DFT results

## SiO2 on Si0.75Ge0.25(001) strained to Si, Si atom (bonded to 3 O at 1.62 to 1.64 Å and 1 Si at 2.46 Å; 1.4 Å from the defect's centre; 3.1 Å into the amorphous SiO2 from the interface) at an O vacancy (charge 0; 1.8 Å into the amorphous SiO2 from the interface) in a stack
HSE06 results
remark: one small model of the interface; the alloy is an ordered stand-in
ground-state intrinsic atomic orbital charge q_IAO of Si: 1.45 e

## HfO2 film on the Si(001) substrate, Si atom (bonded to 1 O at 1.60 Å, 1 F at 1.67 Å and 2 Si at 2.33 to 2.36 Å; bonded to the added F; 0.5 Å into the Si from the interface) at an O vacancy with added F (charge +1; 0.5 Å into the amorphous HfO2 from the interface) in a stack
HSE06 results
remark: one small model of the interface
ground-state intrinsic atomic orbital charge q_IAO of Si: 1.07 e

## SiO2 film on the Si(110) substrate, Si atom (bonded to 1 H at 1.59 Å and 3 Si at 2.32 to 2.34 Å; bonded to the added H; 6.4 Å into the Si from the interface) at interstitial H (charge +1; 7.8 Å into the Si from the interface) in a stack
HSE06 results
remark: one small model of the interface
ground-state intrinsic atomic orbital charge q_IAO of Si: 0.22 e

## a-SiO2 on (-201)-oriented β-Ga2O3, Si atom (bonded to 4 O at 1.61 to 1.73 Å; 2.9 Å from the defect's centre; 0.3 Å into the amorphous SiO2 from the interface) at an O vacancy (charge +2; 1.3 Å into the amorphous SiO2 from the interface) in a stack
HSE06 results
remark: one small model of the interface; includes a wider rearrangement of the stack; atoms move off their sites
ground-state intrinsic atomic orbital charge q_IAO of Si: 1.81 e

## 4H-SiC(11-20) with an overlayer of SiO2, Si atom (bonded to 2 O at 1.62 to 1.79 Å and 2 C at 1.82 to 1.83 Å; 1.7 Å from the defect's centre; 0.8 Å into the 4H-SiC from the interface) at a C vacancy (charge +2; 0.8 Å into the 4H-SiC from the interface) in a stack
HSE06 results
remark: one small model of the interface; atoms move off their sites
ground-state intrinsic atomic orbital charge q_IAO of Si: 1.45 e

## SiO2 on Si0.5Ge0.5(001) strained to Si, Si atom (bonded to 2 O at 1.65 to 1.66 Å and 2 Si at 2.30 to 2.32 Å; 2.5 Å from the defect's centre; 0.8 Å into the Si0.5Ge0.5 from the interface) at interstitial H (charge -1; 3.3 Å into the Si0.5Ge0.5 from the interface) in a stack
HSE06 results
remark: one small model of the interface; the alloy is an ordered stand-in
ground-state intrinsic atomic orbital charge q_IAO of Si: 1.00 e

## Si4O5N2 film on the Si(001) substrate, Si atom (bonded to 1 H at 1.47 Å, 2 O at 1.64 to 1.68 Å and 1 N at 1.76 Å; bonded to the added H; 1.7 Å into the amorphous Si4O5N2 from the interface) at an O vacancy with added H (charge 0; spin moment 1 μB; 0.3 Å into the amorphous Si4O5N2 from the interface) in a stack
HSE06 results
remark: one small model of the interface
ground-state intrinsic atomic orbital charge q_IAO of Si: 1.49 e

## 4H-SiC(0001) with an overlayer of Al2O3, Si atom (bonded to 4 C at 1.86 to 1.91 Å; 3.6 Å from the defect's centre; 3.3 Å into the 4H-SiC from the interface at the Si face (0001) of 4H-SiC) at interstitial H (charge -1; 5.2 Å into the 4H-SiC from the interface at the Si face (0001) of 4H-SiC) in a stack
HSE06 results
remark: one small model of the interface
ground-state intrinsic atomic orbital charge q_IAO of Si: 1.06 e

## amorphous HfO2 on amorphous SiO2, Si atom (bonded to 3 O at 1.67 to 1.70 Å and 1 Hf at 2.79 Å; 2.8 Å from the defect's centre; 0.9 Å into the amorphous SiO2 from the interface) at an O vacancy with added H (charge -1; 1.6 Å into the amorphous HfO2 from the interface) in a stack
HSE06 results
remark: one small model of the interface; includes a wider rearrangement of the stack; atoms move off their sites
ground-state intrinsic atomic orbital charge q_IAO of Si: 1.07 e

## amorphous Al2O3 on amorphous SiO2, Si atom (bonded to 4 O at 1.60 to 1.64 Å; 3.1 Å from the defect's centre; 4.9 Å into the amorphous SiO2 from the interface) at an O vacancy (charge +2; 3.1 Å into the amorphous SiO2 from the interface) in a stack
HSE06 results
remark: one small model of the interface; atoms move off their sites
ground-state intrinsic atomic orbital charge q_IAO of Si: 1.86 e